With HSE06, we obtain for Ag2Cl6GaNa in R3, no. 146 a calculated band gap of 3.6 eV.
With HSE06, we obtain for LiNaSe in R-3m, no. 166 a calculated smallest direct gap of 3.529 eV.
With r²SCAN, we obtain for HfZrO4 in C2/m a mean distance from the Zr site to its 6 nearest neighbours of 2.096 Å.
Calculations on AgAuCu2 in P2/m, no. 10 with GGA-PBEsol yield a bulk modulus of 153 GPa.